With r²SCAN-D4//ωB97X-D3(BJ), we obtain for the gas-phase electron-impact dissociative ionization e + Zr(NH2)2 → Zr(NH2)⁺ + NH2 + 2e (remark: not checked against measurements; a ground state's spin is unsure) a thermochemical threshold energy at 0 K of 10.15 eV. Calculations on the gas-phase dissociative electron attachment e⁻ + BMe2(OSiH3) → BMe2 + SiH3O⁻ with B2GP-PLYP-D3(BJ)//ωB97X-D3(BJ) (remark: not checked against measurements) yield a thermochemical threshold energy at 0 K of 3.23 eV. Calculations on the dissociation of an isolated CuF(NH2) molecule into Cu(NH2) and F⁻ upon capture of a free electron with B2GP-PLYP-D3(BJ)//ωB97X-D3(BJ) (remark: not checked against measurements; the double hybrid and the other functionals disagree) yield a thermochemical threshold energy at 0 K of 0.06 eV. With r²SCAN-D4//ωB97X-D3(BJ), we obtain for the gas-phase dissociative ionization e⁻ + RhMe(CO)4 → RhMe(CO)3⁺ + CO + 2 e⁻ (remark: not checked against measurements) a thermochemical threshold energy at 0 K of 9.24 eV. Calculations on the gas-phase dissociative ionization e⁻ + Ir(MeCp)(C2H4)2 → Ir(C2H4)2⁺ + MeCp + 2 e⁻ with B2GP-PLYP-D3(BJ)//ωB97X-D3(BJ) (remark: not checked against measurements; a ground state's spin is unsure) yield a thermochemical threshold energy at 0 K of 11.47 eV. Calculations on electron-impact cracking of MoF3Cl3 gas to MoF2Cl3⁺ + F + 2e⁻ with B2GP-PLYP-D3(BJ)//ωB97X-D3(BJ) (remark: not checked against measurements) yield a thermochemical threshold energy at 0 K of 12.30 eV. With ωB97M-V//ωB97X-D3(BJ), we obtain for the reaction AlCl2Br(g) + e⁻ → AlCl2⁺(g) + Br⁻(g) + e⁻ (remark: not checked against measurements) a thermochemical threshold energy at 0 K of 8.74 eV. With ωB97M-V//ωB97X-D3(BJ), we obtain for the gas-phase dissociative electron attachment e⁻ + Al(NEt2)2 → Al(NEt2) + NEt2⁻ (remark: not checked against measurements) a thermochemical threshold energy at 0 K of 1.11 eV. With PBE0-D3(BJ)//ωB97X-D3(BJ), we obtain for the gas-phase dissociative electron attachment e⁻ + SbHCl2 → SbCl2 + H⁻ (remark: not checked against measurements) a thermochemical threshold energy at 0 K of 1.91 eV. Calculations on the gas-phase dissociative ionization e⁻ + BiCl2 → BiCl⁺ + Cl + 2 e⁻ with CCSD(T)//ωB97X-D3(BJ) (remark: not checked against measurements) yield a thermochemical threshold energy at 0 K of 10.82 eV. With PBE0-D3(BJ)//ωB97X-D3(BJ), we obtain for F⁻ formation from CF3CF=CHF by gas-phase DEA with CHFCFCF2 as the neutral co-product (parent molecule: (Z)-1,2,3,3,3-pentafluoropropene) (remark: not checked against measurements) a thermochemical threshold energy at 0 K of 1.58 eV. Calculations on the gas-phase electron-impact dissociative ionization Rh(CO) + e⁻ → Rh⁺ + CO + 2e⁻ with ωB97M-V//ωB97X-D3(BJ) (remark: not checked against measurements; an atom's spin-orbit lowering may be too small) yield a thermochemical threshold energy at 0 K of 9.26 eV. With r²SCAN-D4//ωB97X-D3(BJ), we obtain for the gas-phase dissociative ionization e⁻ + Zr(CH2Ph)Cl3 → ZrCl3 + CH2Ph⁺ + 2 e⁻ (remark: not checked against measurements) a thermochemical threshold energy at 0 K of 9.88 eV. Calculations on the gas-phase dissociative electron attachment e⁻ + Me2SO2 → CH3SO2CH2⁻ + H (parent molecule: dimethyl sulfone) with CCSD(T)//ωB97X-D3(BJ) (remark: not checked against measurements) yield a thermochemical threshold energy at 0 K of 2.30 eV. Calculations on the gas-phase DEA channel Ir(CO)3 + e⁻ → Ir(CO)2⁻ + CO with r²SCAN-D4//ωB97X-D3(BJ) (remark: not checked against measurements) yield a thermochemical threshold energy at 0 K of -0.44 eV. Calculations on fragmentation of a free RuO molecule into Ru⁺ + O⁻ by inelastic electron scattering with r²SCAN-D4//ωB97X-D3(BJ) (remark: not checked against measurements; includes a large, rough spin-orbit shift; an atom's spin-orbit lowering may be too small) yield a thermochemical threshold energy at 0 K of 11.26 eV. Calculations on the gas-phase dissociative electron attachment e⁻ + MoOBr → MoBr⁻ + O with B2GP-PLYP-D3(BJ)//ωB97X-D3(BJ) (remark: not checked against measurements) yield a thermochemical threshold energy at 0 K of 5.15 eV. With PBE0-D3(BJ)//ωB97X-D3(BJ), we obtain for the gas-phase ion-pair formation e⁻ + ScCl2(SMe) → ScCl2⁺ + SMe⁻ + e⁻ (remark: not checked against measurements) a thermochemical threshold energy at 0 K of 9.06 eV. With B2GP-PLYP-D3(BJ)//ωB97X-D3(BJ), we obtain for the gas-phase dissociative electron attachment e⁻ + Ta(NtBu)(OH)3 → Ta(OH)3 + NtBu⁻ (remark: not checked against measurements) a thermochemical threshold energy at 0 K of 5.89 eV. With r²SCAN-D4//ωB97X-D3(BJ), we obtain for electron attachment to an isolated WF(NH2) molecule with dissociation into neutral WF and the NH2⁻ anion (remark: not checked against measurements; a ground state's spin is unsure) a thermochemical threshold energy at 0 K of 3.48 eV. With ωB97M-V//ωB97X-D3(BJ), we obtain for the dissociative (e,2e) ionization of gas-phase B(GeH3)Cl2 to GeH3⁺ and neutral BCl2 (remark: not checked against measurements) a thermochemical threshold energy at 0 K of 11.39 eV. Calculations on the gas-phase ion-pair formation e⁻ + nBuNH2 → NH2CH2CH2⁺ (rearranged) + C2H5⁻ + e⁻ (parent molecule: butylamine) with r²SCAN-D4//ωB97X-D3(BJ) (remark: not checked against measurements) yield a thermochemical threshold energy at 0 K of 9.11 eV. With r²SCAN-D4//ωB97X-D3(BJ), we obtain for the dissociation of an isolated SeOF3 molecule into SeF3 and O⁻ upon capture of a free electron (remark: not checked against measurements) a thermochemical threshold energy at 0 K of 1.42 eV. Calculations on the gas-phase dissociative ionization e⁻ + Si(OtBu)3 → Si(OtBu)2 + OtBu⁺ (rearranged) + 2 e⁻ with PBE0-D3(BJ)//ωB97X-D3(BJ) (remark: not checked against measurements) yield a thermochemical threshold energy at 0 K of 8.88 eV. With r²SCAN-D4//ωB97X-D3(BJ), we obtain for dissociative electron attachment to gas-phase RhCl(CO) yielding Rh(CO)⁻ + Cl (remark: not checked against measurements; a ground state's spin is unsure) a thermochemical threshold energy at 0 K of 2.12 eV. Calculations on the gas-phase dissociative electron attachment e⁻ + GaH2(NH2) → GaH(NH2)⁻ + H with CCSD(T)//ωB97X-D3(BJ) (remark: not checked against measurements) yield a thermochemical threshold energy at 0 K of 2.28 eV. With B2GP-PLYP-D3(BJ)//ωB97X-D3(BJ), we obtain for the gas-phase dissociative ionization e⁻ + Ru(chd)(CO)2 → Ru(CO)2⁺ + chd + 2 e⁻ (chd: 1,3-cyclohexadiene) (remark: not checked against measurements) a thermochemical threshold energy at 0 K of 10.73 eV. With B2GP-PLYP-D3(BJ)//ωB97X-D3(BJ), we obtain for the EI fragmentation pathway CoF + e⁻ → Co⁺ + F + 2e⁻ (gas phase) (remark: not checked against measurements; a ground state's spin is unsure) a thermochemical threshold energy at 0 K of 11.69 eV. Calculations on the gas-phase dissociative electron attachment e⁻ + TaCl(OMe) → TaCl⁻ + OCH3 with B2GP-PLYP-D3(BJ)//ωB97X-D3(BJ) (remark: not checked against measurements; a ground state's spin is unsure) yield a thermochemical threshold energy at 0 K of 4.42 eV. Calculations on the gas-phase ion-pair formation e⁻ + W(tBu)F5 → W(tBu)F4⁺ + F⁻ + e⁻ with PBE0-D3(BJ)//ωB97X-D3(BJ) (remark: not checked against measurements) yield a thermochemical threshold energy at 0 K of 8.70 eV. Calculations on the gas-phase dissociative electron attachment e⁻ + In(OEt)3 → In(OEt)2 + OEt⁻ with r²SCAN-D4//ωB97X-D3(BJ) (remark: not checked against measurements) yield a thermochemical threshold energy at 0 K of 1.12 eV. With ωB97M-V//ωB97X-D3(BJ), we obtain for the formation of rearranged Rh(NH2)(OAc)⁻ and neutral OAc by DEA to gaseous Rh(NH2)(OAc)2 (remark: not checked against measurements) a thermochemical threshold energy at 0 K of 1.50 eV.